Simulation summary

[PBEsol ΔSCF on r2SCAN geometries] alpha-Al2O3 [R-3c], Ge on Al's site next to a vacancy of O, charge -1, atom: Al with 5 O at 1.86 to 2.01 Å, 1.8 Å from the defect (remark: such values missed their lab check, which had only other elements): Al 2p core-level binding energy shift from the defect-free crystal = -1.27 eV